Calculated properties

r2SCAN+rVV10 run on alpha-cristobalite SiO2 (101) surface carrying 4.9 × 10¹⁴ single silanols/cm², band of the bend of OH bonded to Hf and Si (the lower in wavenumber of 2 such; one mode per cell) at the reacting site after the step Ta-O-H* + HfCl4 → Ta-O-HfCl3* + HCl (earlier: TaCl5 binds at O-H and loses Cl as HCl, then H2O replaces the grafted group's Cl with OH, releasing HCl (four times)), 1.6 nm² supercell (remark: not checked against measurements; the product may have lower forms; less sure, as it couples to atoms that were held) finished: IR intensity per cell from the dynamic dipole normal to the surface = 26 km/mol